First-principles data

TiP-type molybdenum monocarbide, cell parameters taken from MoN by r2SCAN meta-GGA (remark: without LO-TO splitting) -> top zone-centre optical mode 734 cm-1
Bi3AsS3Te3 in Pm by r2SCAN+D3(BJ) -> ρ 6.751 g/cc, mean NN distance 2.818 Å, lattice parameter a 7.126 Å, lattice constant b 4.085 Å, c 10.29 Å, angle between the a and c axes of the conventional cell 104.3 deg
InGaPSb in P3m1 by LAK -> calculated Eg 0.00 eV
ScRh2NiB in P4/mmm, No. 123, biaxial ε∥ = -1.5%, (110) plane by r2SCAN meta-GGA -> lowest zone-center optical phonon frequency (negative if imaginary) 78.73 cm-1